DFT results

RPBE on r2SCAN geometries run on NiAl (nickel monoaluminide) in No. 221, Ru incorporated on the Ni sublattice (RuNi) (remark: not checked against measurements) finished: defect formation energy of dissolved Ru, chemical potentials fixed by bulk Ru and bulk Ni = 0.00 eV
RPBE on rescaled r2SCAN geometries run on Cu (copper) in No. 225, Cl interstitial defect (Cl_i), most stable site, Cl next to 6 Cu, Cl taken from Cl2 gas (remark: not checked against measurements; the small cell strains the interstitial, raising its energy) finished: E_sol (no ZPE) = 3.95 eV, solution energy E_sol with r²SCAN ZPE = 3.98 eV
PBE0-D3(BJ) on r2SCAN+rVV10 geometries run on amorphous phase of Si4O5N2, one N2 molecule, at one cell's lowest site, centred 2.75 Å from the nearest atom of the undisturbed glass, closest contact N to O 2.72 Å (remark: not checked against measurements; a learned potential made the glass) finished: solution energy E_sol (gas-phase reference, negative = bound) = -0.06 eV
r2SCAN+rVV10 on r2SCAN geometries run on an extra Cu atom in amorphous Si4O5N2, charge -1, Fermi level at mid-gap, mean over cells' lowest sites (remark: not checked against measurements; a learned potential made the glass) finished: solution energy with bulk copper as the reference state = 1.83 eV, insertion energy relative to an isolated Cu atom = -2.31 eV
PBEsol on r2SCAN geometries run on RuAl in Pm-3m, Ge on Ru's site, rich limits set by the pure elements or spontaneous vacancies, ignoring other compounds (remark: not checked against measurements) finished: dissolution energy of Ge from bulk Ge (Ru-rich) = 0.81 eV, dissolution energy of Ge from bulk Ge (Al-rich) = -0.45 eV
DD-PBE0 on r2SCAN geometries run on potassium interstitial in amorphous CaMgSi2O6, charge +1, Fermi level at mid-gap, mean over cells' lowest sites (remark: not checked against measurements; a learned potential made the glass) finished: insertion energy relative to an isolated K atom = -2.87 eV
PBEsol on rescaled r2SCAN geometries run on AuAl2 (gold dialuminide) in No. 225, bound Cl–vacancy pair, with the vacancy on the Al site,, Cl next to 4 Au and 6 Al, including the vacancy's formation, Cl taken from Cl2 gas, removed Al referred to the pure element (remark: not checked against measurements) finished: E_sol (no ZPE) = 1.77 eV, solution energy E_sol with r²SCAN ZPE = 1.78 eV
rev-vdW-DF2 on r2SCAN+rVV10 geometries run on non-crystalline sp² BN, one NH3 molecule, at one cell's lowest site, centred 2.39 Å from the nearest atom of the undisturbed glass, closest contact N to B 1.55 Å (remark: not checked against measurements; the glass is a bond-switching model; bonds of the glass change; for the intact gas, which may also react with the glass; counted from a lower form of the glass) finished: solution energy E_sol (gas-phase reference, negative = bound) = -3.20 eV
r2SCAN+rVV10 on r2SCAN geometries run on H-free amorphous silicon oxycarbide (9% C) with one extra In atom, charge +3, Fermi level at mid-gap, mean over cells' lowest sites (remark: not checked against measurements; the glass is a bond-switching model) finished: solution energy with bulk indium as the reference state = 6.01 eV, insertion energy relative to an isolated In atom = 3.37 eV
PBE0-D3(BJ) on r2SCAN+rVV10 geometries run on hydrogen-free a-SiOC containing 9 at.% carbon (Si42C10O64 cell), one N2 molecule, at one cell's lowest site, centred 3.24 Å from the nearest atom of the undisturbed glass, closest contact N to O 3.20 Å (remark: not checked against measurements; the glass is a bond-switching model; for the intact gas, which may also react with the glass) finished: solution energy E_sol (gas-phase reference, negative = bound) = -0.30 eV
DD-PBE0 on r2SCAN geometries run on an extra Cu atom in organosilicate glass (SiCOH) with one methyl group to three Si, charge 0, mean over cells' lowest sites (remark: not checked against measurements; the glass is a bond-switching model) finished: insertion energy relative to an isolated Cu atom = 0.27 eV
r²SCAN run on sodium interstitial in amorphous Ta4N5, relaxed from the largest voids, mean over sites (remark: not checked against measurements; a learned potential made the glass; the glass settled further at some sites) finished: solution energy with bulk sodium as the reference state = 0.05 eV
r2SCAN+rVV10 on rescaled r2SCAN geometries run on RuSi (ruthenium monosilicide) in No. 221, bound H–vacancy pair, with the vacancy on the Si site,, H next to 2 Ru and 2 Si, including the vacancy's formation, H taken from H2 gas, removed Si referred to the pure element (remark: not checked against measurements) finished: E_sol (no ZPE) = 1.01 eV, solution energy E_sol with r²SCAN ZPE = 1.04 eV
optB86b-vdW on r2SCAN geometries run on Mo2C (molybdenum hemicarbide) in No. 60, Ru incorporated on the Mo sublattice (RuMo) (remark: not checked against measurements) finished: defect formation energy of dissolved Ru, chemical potentials fixed by bulk Ru and bulk Mo = 0.86 eV
optB86b-vdW on r2SCAN geometries run on WSi2 (tungsten silicide) in No. 139, In incorporated on the Si sublattice (InSi), rich limits set by the pure elements or spontaneous vacancies, ignoring other compounds (remark: not checked against measurements; may not be converged with the cell's size) finished: dissolution energy of In from bulk In (W-rich) = 1.81 eV, dissolution energy of In from bulk In (Si-rich) = 2.27 eV
optB86b-vdW on r2SCAN geometries run on TiTaN2 in I41/amd, interstitial Cu, an ordered alloy (remark: not checked against measurements) finished: impurity formation energy of Cu with μ_Cu = E_bulk(Cu) = 7.48 eV
r²SCAN run on TiSi2 in Fddd, Ta on Ti's site, rich limits set by the pure elements or spontaneous vacancies, ignoring other compounds (remark: not checked against measurements) finished: dissolution energy of Ta from bulk Ta (Ti-rich) = 0.10 eV, dissolution energy of Ta from bulk Ta (Si-rich) = -1.48 eV
r2SCAN+rVV10 run on a-SiO2 (normal density, bond-switching model), one H2 molecule, at one cell's lowest site, centred 2.81 Å from the nearest atom of the undisturbed glass, closest contact H to O 2.57 Å (remark: not checked against measurements; the glass is a bond-switching model) finished: solution energy E_sol (gas-phase reference, negative = bound) = -0.12 eV, ΔZPE of dissolution = 0.08 eV
r²SCAN run on Ta2N (tantalum heminitride) in No. 162, Si interstitial defect (Si_i) (remark: not checked against measurements; it pushes an atom of N off its site) finished: impurity formation energy of Si with μ_Si = E_bulk(Si) = 4.32 eV
RPBE on rescaled r2SCAN geometries run on Ir (iridium) in No. 225, Br interstitial defect (Br_i), most stable site, Br next to 4 Ir, Br taken from HBr with release of H2 (remark: not checked against measurements; the small cell strains the interstitial, raising its energy) finished: E_sol (no ZPE) = 11.21 eV, solution energy E_sol with r²SCAN ZPE = 11.26 eV
rev-vdW-DF2 on r2SCAN+rVV10 geometries run on amorphous phase of Ta2O5, one N2 molecule, at one cell's lowest site, centred 2.61 Å from the nearest atom of the undisturbed glass, closest contact N to O 2.59 Å (remark: not checked against measurements; a learned potential made the glass) finished: solution energy E_sol (gas-phase reference, negative = bound) = 0.07 eV
rev-vdW-DF2 on r2SCAN+rVV10 geometries run on a-SiCN:H with 21 at.% H (modeled as Si46N32C26H28), one H2 molecule, at one cell's lowest site, centred 2.15 Å from the nearest atom of the undisturbed glass, closest contact H to H 2.15 Å (remark: not checked against measurements; the glass is a bond-switching model; for the intact gas, which may also react with the glass) finished: solution energy E_sol (gas-phase reference, negative = bound) = -0.12 eV
r²SCAN run on Ta4N3 in No. 139, Al incorporated on the N sublattice (AlN), an ordered alloy, the lowest of the inequivalent sites, rich limits set by the pure elements or spontaneous vacancies, ignoring other compounds (remark: not checked against measurements) finished: dissolution energy of Al from bulk Al (Ta-rich) = 5.75 eV, dissolution energy of Al from bulk Al (N-rich) = 6.12 eV
DD-PBE0 on r2SCAN geometries run on aluminum interstitial in amorphous SiO2, charge +1, Fermi level at mid-gap, mean over cells' lowest sites (remark: not checked against measurements; a learned potential made the glass) finished: insertion energy relative to an isolated Al atom = -3.33 eV
r²SCAN run on Nb in Im-3m, H trapped at a vacancy, H next to 5 Nb, including the vacancy's formation, H taken from H2 gas (remark: not checked against measurements) finished: E_sol (no ZPE) = 2.04 eV, dissolution energy including zero-point vibrational energy = 2.05 eV
optB86b-vdW on r2SCAN geometries run on W2C (tungsten hemicarbide) in No. 162, Al incorporated on the C sublattice (AlC), the lowest of the inequivalent sites (remark: not checked against measurements) finished: heat of solution of aluminum (references: bulk Al, diamond-phase carbon) = 4.48 eV
PBEsol on r2SCAN geometries run on MoN in Pnma, Ag on N's site, rich limits set by the pure elements or spontaneous vacancies, ignoring other compounds (remark: not checked against measurements; the perfect host can distort, which makes this less sure) finished: dissolution energy of Ag from bulk Ag (Mo-rich) = 6.31 eV, dissolution energy of Ag from bulk Ag (N-rich) = 7.38 eV
rev-vdW-DF2 on r2SCAN+rVV10 geometries run on SiOCN glass (H atomic fraction 11%, model stoichiometry Si40O40N18C10H14), one NH3 molecule, at one cell's lowest site, centred 2.18 Å from the nearest atom of the undisturbed glass, closest contact N to H 2.12 Å (remark: not checked against measurements; the glass is a bond-switching model) finished: solution energy E_sol (gas-phase reference, negative = bound) = -0.63 eV
r2SCAN+rVV10 run on SiBCN glass (H atomic fraction 8%, model stoichiometry Si28B24N54C8H10), one triplet O2 molecule, at one cell's lowest site, centred 3 Å from the nearest atom of the undisturbed glass, closest contact O to H 2.94 Å (remark: not checked against measurements; the glass is a bond-switching model; bonds of the glass change; the search can miss sites where the gas takes an electron or reacts; counted from a lower form of the glass) finished: solution energy E_sol (gas-phase reference, negative = bound) = -0.37 eV, ΔZPE of dissolution = 0.02 eV
PBEsol on r2SCAN geometries run on Ti5Si3 in P63/mcm, Ag on Si's site (remark: not checked against measurements) finished: defect formation energy of dissolved Ag, chemical potentials fixed by bulk Ag and bulk Si = 2.94 eV
r²SCAN run on molybdenum interstitial in amorphous W2C, relaxed from the largest voids, mean over sites (remark: not checked against measurements; a learned potential made the glass) finished: solution energy with bulk molybdenum as the reference state = 0.79 eV
r2SCAN on r2SCAN+rVV10 geometries run on hydrogenated amorphous silicon carbonitride (SiCN:H) with 39% H (modelled as Si36N22C28H54), one H2O molecule, at one cell's lowest site, centred 2.17 Å from the nearest atom of the undisturbed glass, closest contact H to N 1.88 Å (remark: not checked against measurements; the glass is a bond-switching model; for the intact gas, which may also react with the glass) finished: solution energy E_sol (gas-phase reference, negative = bound) = -0.55 eV